{"compound": "In2RhCa", "space_group": "Cmcm, no. 63", "method": "DFT-r2SCAN", "heat of formation [eV per atom]": -0.63}
{"compound": "LaY2Ga", "space_group": "P4/mmm", "method": "DFT-r2SCAN", "heat of formation [eV per atom]": -0.34}
{"compound": "FePrO4", "space_group": "Cmc21, no. 36", "method": "DFT-r2SCAN", "heat of formation [eV per atom]": -2.25}
{"compound": "PbW2O6", "space_group": "Fm-3m", "method": "DFT-r2SCAN", "heat of formation [eV per atom]": -2.04}
{"compound": "BeTa2O6", "space_group": "P42/mnm", "method": "DFT-r2SCAN", "heat of formation [eV per atom]": -2.88}
{"compound": "VCu2LiS4", "space_group": "P222, no. 16", "method": "DFT-r2SCAN", "heat of formation [eV per atom]": -0.86}
{"compound": "BaNiO3", "space_group": "Pnma", "method": "r2SCAN+U", "heat of formation [eV per atom]": -1.88}
{"compound": "Be3Co2FeSi2", "space_group": "P4/mmm, no. 123", "method": "DFT-r2SCAN", "heat of formation [eV per atom]": -0.23}